Formula, Symmetry, Method, Remark, Result
SrPbGeO4, No. 19, PBE, doubtful, hole mass (harmonic mean over directions) 1.964 m_e
RbInS2, No. 140, MACE-MPA-0 (machine-learned potential), without LO-TO splitting, top optical phonon 315 cm⁻¹
Mg2ZrGeO6, No. 146, PBE, -, volume 10.9 Å³ per atom
Zn6S2Se3Te, No. 156, r2SCAN, -, lattice constant a 3.994 Å; lattice constant c 19.61 Å; density 5.031 g/cm³; mean distance to the nearest neighbour 2.410 Å